Simulation summary

Substitutional Fe on the Ti site in rutile TiO2 (charge +2, spin 2, about Cs symmetry, nucleus: Fe with 6 O at 1.76 to 1.91 Å, part of the defect and with the most spin) was studied in PBEsol on HSE06 geometries (remark: transition-metal guests' couplings missed their lab check; the orbital term is left out, and may be large), where its isotropic ⁵⁷Fe hyperfine coupling a equals -10.8 MHz and its axial ⁵⁷Fe hyperfine coupling b (A∥ = a + 2b) equals -0.62 MHz.